Formula & Space group & Case & Functional & Remark & Surface energy γ [J/m^2] \\
\hline
GeSiO4 & Cmmm & (010) surface, 9.2 Å film & DFT (PBEsol) & - & 1.22 \\
SiGe2N4(010) & P21/m, #11 & 7.6 Å film & BLYP & doubtful: it includes the strain energy of another functional's geometry & 1.93 \\